First-principles data

We ran r²SCAN+SOC on the (001) surface of Ca₃Ir₂Zn₃ [Cmcm, no. 63] (22.2 Å film) (remark: doubtful: it includes the strain energy of another functional's geometry) and found that its surface energy σ is 0.9 J m⁻².
We ran PBEsol+DMFT on a (110)-oriented film of Mg₂ZrTi (about 8 Å thick, with Li for the outermost Mg) and found that its largest screened d-shell local moment in the paramagnetic phase is 0.699 μB, its largest instantaneous d-electron local moment is 1.821 μB and its quasiparticle mass enhancement factor m*/m_b is 1.229.
We ran HSE on the (001) surface of IrNiO₄ [P2/c, no. 13] (7.5 Å film) and found that its net magnetization is 0.2 μB per atom.
We ran HSE on a neutral vacancy on the Se sublattice (5-fold site) in CaY₂Se₄ [P2/m, no. 10] (28-atom cell) and found that its calculated widest gap in the density of states around E_F is 1.471 eV, its calculated energy gap between occupied and unoccupied states is 0.509 eV, its net spin magnetization integrated over the cell is 0.000 μB and its max. atomic spin moment m_s is 0.001 μB.
When a (101̄1)-oriented film of Pt₂Sn₅ (about 8 Å thick, with Pb for the outermost Sn) is calculated with GGA-PBEsol, the DOS within ~0.2 eV of E_F is 0.410 states/eV per atom.
We ran GGA-PBEsol on a neutral native O interstitial in CdZn₇O₈ [P3m1, no. 156] (48-atom cell) and found that its calculated widest gap in the density of states around E_F is 0.286 eV and its calculated energy gap between occupied and unoccupied states is 0.286 eV.
When a Ni substitutional on Co in MgLaCoAl₂ [P4/mmm, no. 123] (1 in 8) is calculated with BEEF-vdW (remark: doubtful: it includes the strain energy of another functional's geometry), the ΔE_sub is 0.0 eV.
When the (100) surface of Ag₄Cu [C2/m, no. 12] (9.4 Å film) is calculated with GGA-PBEsol (remark: doubtful: the k-mesh, or the interpolation on it, may be too coarse), the work function φ is 4.3 eV.